Simulation summary

formula	symmetry	method	result
CaAu2ZrS4	Pc	GGA-PBEsol	density 6.157 g/cm³; mean nearest-neighbour (NN) spacing 2.393 Å; cell parameter a 6.991 Å; lattice constant b 7.953 Å; c 6.424 Å; β (conventional cell) 99.27 degrees
BaCd2Sb2	P-3m1	GGA-PBEsol	V/N 32 Å³/atom